Sr4PdCuZn2 [P-6m2], on the lattice of Ba4PdCuZn2 | HSE03 | DOS near EF (about ±0.2 eV): 0.705 states/eV per atom
Sr2HfO4 [I4/mmm, no. 139], pressurized to 15 GPa | DFT (LDA) | calculated lowest direct bandgap: 3.594 eV
KNbO3 [Pm-3m], +1% uniaxial strain along [001] | DFT-PBEsol | photon energy at which the absorption coefficient reaches 10 μm⁻¹: 2.374 eV | reflectance R at λ = 589 nm: 24.59 % | refractive index at 589 nm: 2.967 | extinction coefficient k at 589 nm: 0.031 | refractive index at 193 nm: 1.731; vs measured: unstrained KNbO3 (Amm2): refractive index 2.2 (single crystal, at 633 nm)
InGaMgO4 [R3m] | DFT-PBEsol | unit cell dimension a: 3.345 Å | unit-cell parameter c: 25.30 Å | mass per unit volume: 5.542 g cm⁻³ | average nearest-neighbor distance ⟨dNN⟩: 1.988 Å